First-principles data

1. Hf₃Be (space group P6₃/mmc, no. 194): DFT (PBE) (remark: doubtful: it includes the strain energy of another functional's geometry) alloy formation energy referenced to the P63/mmc phases of beryllium and hafnium 134.8 meV atom⁻¹